alpha-quartz silicon dioxide (P3221, #154), C-C pair (C_Si–C_Si) / HSE (remark: C_Si–C_Si(0) may not be converged) / total magnetization for charge state q = 0 0 μ_B
orthorhombic Y3Cu4Sn4 (Immm, #71), (100) face, outermost layer Y3Cu4Sn4, subsurface Y3Cu4Sn4 / r²SCAN / outward relaxation of surface Cu atoms relative to the slab center -0.25 Å / outward relaxation of surface Sn atoms relative to the slab center 0.23 Å
LaSi2P6 (Cmc21), (110) surface, ending in P over 2 P, from the bulk band edges / HSE / ionisation energy 5.2 eV
monoclinic titanium sesquisulfide (C2/m, #12) / r²SCAN / computed VBM–CBM gap 0.0 eV